Computed values

single-layer MoSe$_{2}$ stacked on polar single-layer In$_{2}$S$_{3}$ with the α-In$_{2}$Se$_{3}$ structure, 2×2 on √3×√3 cells, rotated by 30°, the polar layer strained to fit / r²SCAN+rVV10 (remark: not checked against measurements) / biaxial strain of the α-In2Se3-type In2S3 layer: -1.41 % / in-plane biaxial strain of the MoSe$_{2}$ layer: 0.00 %